First-principles data

Formula; Symmetry; Functional; Result
SrAg4Si2; Cmmm; r2SCAN; formation energy -0.19 eV per atom
Na₃BiSc₂Te₆; C2/m; r2SCAN+rVV10; "Bi 6s orbital occupancy per atom 2.0; mean energy of the filled bismuth 6s states measured from the valence band edge -10.45 eV; Bi 6p orbital occupancy per atom 2.5; Sc 3d orbital occupancy per atom 1.6; mean energy of the filled scandium 3d states measured from the valence band edge -1.84 eV; Te 5s orbital occupancy per atom 1.8"